Simulation summary

Within DFT (PBEsol), the band of the bend of CH bonded to two C and Hf (mixed with the C-C stretch of CH bonded to two C and Hf; the 3rd highest in wavenumber of 6 such; 4 modes per cell) at the reacting site after the step O-H* + HfCp2Me2 → O-Hf(C5H5)2Me* + CH4 on hydroxylated (101) face of α-cristobalite SiO2 with 4.9 OH nm⁻² present as single silanols (cell area 1.6 nm²) (remark: such values missed their lab check in r2SCAN+rVV10; the product may have lower forms) is found to have a harmonic vibrational frequency (intensity-weighted average) of 1047 cm^-1.